We ran LC-ωPBE + transition-state theory with a kT/h prefactor on a Si₂Ge≡Ge• centre near the SiO2/relaxed Si0.75Ge0.25(001) interface (0.9 Å into the Si0.75Ge0.25 from interface 1, total charge 0, reaction: Ge• + HF → Ge-F + H) (remark: one path at one site in one model; the released atom ends up bonded, not free; the products have a lower arrangement; not checked against measurements) and found that its base-10 logarithm of the reverse rate constant (s⁻¹) including zero-point energy at 125 °C is 0.3 and its base-10 logarithm of the reverse rate constant (s⁻¹) including zero-point energy at 400 °C is 5.7.
We ran HISS + transition-state theory with a kT/h prefactor on near-interface trivalent silicon (two Si back bonds, one O back bond), HfSiO4 on Si(001) (0.7 Å into the Si from interface 1, the upper (001) face of Si against HfSiO4, total charge 0, reaction: Si-H + H′2 → Si-H′ + HH′) (remark: one path at one site in one model; the products have a lower arrangement; the same calculation in HSE06 missed its lab check) and found that its base-10 logarithm of the reverse rate constant (s⁻¹) including zero-point energy at 125 °C is -12.8 and its base-10 logarithm of the reverse rate constant (s⁻¹) including zero-point energy at 400 °C is -2.0.
When a Si dangling bond back-bonded to three Si atoms near the Si2N2O/Si(001) interface (1.0 Å into the Si from interface 2, total charge 0, reaction: Si• + H2O → Si-OH + H) is calculated with r2SCAN+rVV10 + transition-state theory with a kT/h prefactor (remark: one path at one site in one model; the bonds that change differ from those named; the released atom ends up bonded, not free; not checked against measurements), the base-10 logarithm of the reverse rate constant (s⁻¹) including zero-point energy at 125 °C is -1.2 and the base-10 logarithm of the reverse rate constant (s⁻¹) including zero-point energy at 400 °C is 4.8.
We ran RPBE + transition-state theory with a kT/h prefactor on a Si dangling bond (backed by two Ge and one O) near the interface of HfO2/SiO2 on Si0.75Ge0.25(001) strained to Si (0.4 Å into the Si0.75Ge0.25 from interface 4, the lower (001) face of Si0.75Ge0.25 against SiO2, total charge 0, reaction: Si-H + H2S → Si-SH + H2) (remark: one path at one site in one model; the products have a lower arrangement; not checked against measurements) and found that its base-10 logarithm of the reverse rate constant (s⁻¹) including zero-point energy at 125 °C is -0.2 and its base-10 logarithm of the reverse rate constant (s⁻¹) including zero-point energy at 400 °C is 5.4.
We ran RPBE + transition-state theory with a kT/h prefactor on near-interface trivalent silicon (two Si back bonds, one O back bond), HfO2 on Si(001) (0.6 Å into the Si from interface 2, the lower (001) face of Si against HfO2, total charge 0, reaction: among the atoms of Si-F + H2O, a step that breaks Si-F, Hf-O, O-Hf, Hf-O and O-H and forms Si-O, O-Hf, O-H, Hf-F and Hf-O) (remark: one path at one site in one model; a more direct path may be much lower; an end point may not be fully relaxed; the products have a lower arrangement; not checked against measurements) and found that its base-10 logarithm of the reverse rate constant (s⁻¹) including zero-point energy at 125 °C is 8.0 and its base-10 logarithm of the reverse rate constant (s⁻¹) including zero-point energy at 400 °C is 10.3.
When a C dangling bond (backed by three Si) near the interface of SiO2 on the polar faces of 4H-SiC (model 2) (0.8 Å into the 4H-SiC from interface 2, the C face, (000-1), of 4H-SiC against SiO2, total charge 0, reaction: C• + H2 → C-H + H) is calculated with LC-ωPBE + transition-state theory with a kT/h prefactor (remark: one path at one site in one model; the same calculation in HSE06 missed its lab check), the base-10 logarithm of the reverse rate constant (s⁻¹) including zero-point energy at 125 °C is 9.8 and the base-10 logarithm of the reverse rate constant (s⁻¹) including zero-point energy at 400 °C is 11.3.
When Si dangling bond back-bonded to three N atoms near the SiO2/Si3N4 interface (2.0 Å into the amorphous Si3N4 from interface 1, total charge +1, reaction: Si-H → bare Si + H on a nearby anion) is calculated with HSE06 + transition-state theory with a kT/h prefactor (remark: one path at one site in one model; may include a change elsewhere in the stack; not checked against measurements), the base-10 logarithm of the reverse rate constant (s⁻¹) including zero-point energy at 125 °C is 5.7 and the base-10 logarithm of the reverse rate constant (s⁻¹) including zero-point energy at 400 °C is 8.9.
We ran HISS + transition-state theory with a kT/h prefactor on a Ga dangling bond back-bonded to three N atoms near the interface of SiO2 on the polar faces of Al0.25Ga0.75N (0.6 Å into the Al0.25Ga0.75N from interface 1, the metal face, (0001), of Al0.25Ga0.75N against SiO2, total charge 0, reaction: among the atoms of Ga-H + H′2, a step that breaks Ga-H and H-H and forms Ga-O and H-H) (remark: one path at one site in one model; a more direct path may be much lower; the H2 is bound to the site; the products have a lower arrangement; not checked against measurements) and found that its base-10 logarithm of the reverse rate constant (s⁻¹) including zero-point energy at 125 °C is 10.6 and its base-10 logarithm of the reverse rate constant (s⁻¹) including zero-point energy at 400 °C is 11.8.
We ran HSE06 + transition-state theory with a kT/h prefactor on a Ga dangling bond (two As and one O neighbours) near the interface of Al2O3 on Ga-terminated GaAs(001) (0.8 Å into the GaAs from interface 1, the upper cation-terminated (001) face of GaAs against Al2O3, total charge 0, reaction: among the atoms of Ga• + HF, a step that breaks As-Ga, Al-O and F-H and forms Al-F) (remark: one path at one site in one model; a more direct path may be much lower; an end point may not be fully relaxed; not checked against measurements) and found that its base-10 logarithm of the reverse rate constant (s⁻¹) including zero-point energy at 125 °C is 1.1 and its base-10 logarithm of the reverse rate constant (s⁻¹) including zero-point energy at 400 °C is 6.2.
We ran HISS + transition-state theory with a kT/h prefactor on an O vacancy near the interface of SiO2 on Si(001) (model 3) (0.9 Å into the Si from interface 1, total charge 0, reaction: Si-Si + H2O → Si-OH + H-Si) (remark: one path at one site in one model; the bonds that change differ from those named; not checked against measurements) and found that its base-10 logarithm of the reverse rate constant (s⁻¹) including zero-point energy at 125 °C is -8.0 and its base-10 logarithm of the reverse rate constant (s⁻¹) including zero-point energy at 400 °C is 0.7.